Computed values

formula & space group & theory & result \\
\hline
PbTa2O6 & C2/m & r²SCAN & effective mass of electrons 1.00 m_0 \\
AlIn$_{4}$Sb$_{5}$ & #119 & HSE & calculated bandgap energy 0.62 eV \\